Within PBEsol+U, the (010) surface of Li2UBr6 in #12 (slab thickness = 11.7 Å) (remark: doubtful: it includes the strain energy of another functional's geometry) is found to have a surface energy per unit area of 0.06 J/m².
In substituting for Si ($\mathrm{In_{Si}}$) (site 2 of 2) in YSi$_{3}$ in I4/mmm (1 in 24) was studied in PBEsol, where its density of states within about 0.4 eV of the Fermi energy equals 0.379 states/eV per atom.
Within optB88-vdW, neutral H at an interstitial site ($\mathrm{H_{i}}$) in Ru$_{3}$Sn$_{2}$S$_{2}$ in R$\bar{3}$m (28-atom cell) is found to have a density of states within about 0.4 eV of the Fermi energy of 0.806 states/eV per atom.
Within r2SCAN+SOC, the (101) surface of Cu2PSe4 in I-42m (9.7 Å film) is found to have a vacuum work function of 5.50 eV.
Within HSE06, a neutral Al antisite on the Cu site ($\mathrm{Al_{Cu}}$) (site 1 of 2) in Cu$_{3}$AlS$_{4}$ in I$\bar{4}$2m (40-atom cell) is found to have a density of states within about 0.4 eV of the Fermi energy of 0.463 states/eV per atom.
a (11$\bar{2}$0)-oriented InGa$_{2}$AlP$_{4}$ surface in P3m1 (9.8 Å film) was studied in HLE17, where its conduction band minimum below the vacuum level equals 4.53 eV.
Within HSE06, Rh substituting for Lu in LuVO4 in C2/c (1 in 4) is found to have a unit-cell edge length a of 4.957 angstrom, a c-axis lattice parameter of 10.92 angstrom, a mean dopant–neighbour distance over the 8 closest atoms of 2.292 angstrom and a per-atom volume change ΔV/V$_{0}$ of -1.680 %.
Within HSE06, Ca$_{3}$Ag$_{2}$F$_{8}$ in P2/m is found to have a minimum atomic pair distance r$_{min}$ of 2.232 angstrom.
Within r2SCAN, a neutral Ge antisite on the Si site ($\mathrm{Ge_{Si}}$) in Al$_{2}$GeSiO$_{7}$ in Cc (44-atom cell, from the pure elements) (remark: doubtful: the cell isn't fully relaxed) is found to have a defect formation energy of 3.70 eV.
Sc substituting for Zr ($\mathrm{Sc_{Zr}}$) (site 1 of 3) in Zr$_{6}$TiC$_{7}$ in C2/m (1 in 18) was studied in PET-OMAD-S (machine-learned potential), where its ΔE$_{sub}$ equals 1.13 eV.
a (110)-oriented B2 CsH surface (7.9 Å film) was studied in WC (remark: doubtful: it includes the strain energy of another functional's geometry), where its surface energy per unit area equals 0.19 J/m².
A neutral Sc-site vacancy ($\mathrm{V_{Sc}}$) (next to 3 S and 2 Se) in Sc$_{8}$Se$_{3}$S$_{4}$ in C2/m (30-atom cell) was studied in r2SCAN, where its density of states within about 0.4 eV of the Fermi energy equals 0.483 states/eV per atom.
Ru substituting for Ge ($\mathrm{Ru_{Ge}}$) in GeS$_{2}$ in I$\bar{4}$2d (1 in 10) was studied in MACE-MPA-0 (machine-learned potential), where its ΔE$_{sub}$ equals 1.42 eV.
Within HSE06, a (100)-oriented K$_{2}$HgGeSe$_{4}$ surface in I$\bar{4}$2m (15.9 Å film) is found to have an E$_{vac}$ − E$_{VBM}$ of 6.07 eV.
Within optPBE-vdW, a (11$\bar{2}$0)-oriented In$_{3}$AlAs$_{4}$ surface in P3m1 (4.2 Å film) is found to have an E$_{vac}$ − E$_{VBM}$ of 5.58 eV.
Within vdW-DF2, Cl substituting for Te ($\mathrm{Cl_{Te}}$) (6-fold site) in GeAs$_{2}$Te$_{4}$ in R$\bar{3}$m (1 in 16) (remark: doubtful: it includes the strain energy of another functional's geometry) is found to have a ΔE$_{sub}$ of -1.41 eV.